Calculated properties

crystal	symmetry	theory	remark	E_mix (ref. Li4ScNbN4 and Na4ScNbN4, both P2/m) [meV per atom]
monoclinic Na2Li2ScNbN4	Pm	PET-OMat-S (machine-learned potential)	doubtful: the cell and its end members may not have kept one structure	14.73
monoclinic Na3LiScNbN4	Pm	DFT-PBEsol	doubtful: the cell and its end members may not have kept one structure	30.40